Computed values

transition state 1 in the aqueous-phase Si–O scission of the SiO<sub>2</sub> model cluster Si(OH)<sub>2</sub>F-OSi(OH)<sub>3</sub> by H<sub>3</sub>PO<sub>4</sub> (6 further explicit waters, etchant at 1 mol/L, associative path; at this point: Si-O forms) was studied in B3LYP-D4/C-PCM, where its Si-O distance (bond to the leaving group) equals 1.611 Å, its magnitude of the imaginary frequency equals 154 cm-1, its Si-O distance (forming bond) equals 2.290 Å and its angle between the forming bond and the bond to the leaving group equals 84 degrees.

Within B3LYP-D4/C-PCM, the third intermediate in the aqueous cleavage of the Si-O bond of Si(OH)F2-OSiH3 (a cluster model of SiO2) by acid hydrolysis with H3O⁺ (6 further explicit waters, etchant at 1 mol/L, associative path; at this point: adduct) is found to have a Si-O distance (bond to the leaving group) of 1.952 Å.

the intermediate in the aqueous cleavage of the Si-O bond of Si(CH3)(OH)2-OSiH3 (a cluster model of a low-k organosilicate) by HF (1 further explicit water, etchant at 1 mol/L, associative path; at this point: adduct) was studied in B3LYP-D4/C-PCM, where its Si-O distance (bond to the leaving group) equals 1.724 Å, its Si-F distance (new bond) equals 1.746 Å and its angle between the new bond and the bond to the leaving group equals 166 degrees.

the second reaction intermediate of Si-O bond breaking in the wet etching of SiO<sub>2</sub> by aqueous OH⁻ (cluster model Si(OSiH<sub>3</sub>)F<sub>2</sub>-OSiH<sub>3</sub>) (6 further explicit waters, etchant at 1 mol/L, associative path; at this point: adduct) was studied in B3LYP-D4/C-PCM, where its Si-O distance (bond to the leaving group) equals 1.747 Å.

the first intermediate in the aqueous cleavage of the Si-O bond of SiF3-OSi(OH)3 (a cluster model of SiO2) by water (no further explicit waters, etchant at 1 mol/L, associative path; at this point: adduct) was studied in B3LYP-D4/C-PCM, where its Si-O distance (bond to the leaving group) equals 1.621 Å.

the intermediate in the aqueous cleavage of the Si-O bond of Si(GeH3)3-OH (a cluster model of SiGe) by HF2⁻ (3 further explicit waters, etchant at 1 mol/L, associative path; at this point: adduct) was studied in B3LYP-D4/C-PCM, where its Si-O distance (bond to the leaving group) equals 1.889 Å, its Si-F distance (new bond) equals 1.807 Å and its angle between the new bond and the bond to the leaving group equals 177 degrees.

the 3rd TS for Si-O cleavage with OH⁻(aq) as the etching species and the Si(OH)<sub>2</sub>F-OSiH<sub>3</sub> cluster standing in for SiO<sub>2</sub> (6 further explicit waters, etchant at 1 mol/L, associative path; at this point: 2 H transfers) was studied in B3LYP-D4/C-PCM, where its Si-O distance (bond to the leaving group) equals 1.662 Å and its magnitude of the imaginary frequency equals 941 cm-1.

the fourth first-order saddle point for rupture of the Si-O bond of the SiF<sub>3</sub>-OSi(OH)<sub>3</sub> cluster (a model of SiO<sub>2</sub>) by OH⁻ in aqueous solution (4 further explicit waters, etchant at 1 mol/L, associative path; at this point: Si-O breaks and 2 H transfers) was studied in B3LYP-D4/C-PCM, where its Si-O distance (bond to the leaving group) equals 1.898 Å and its magnitude of the imaginary frequency equals 475 cm-1.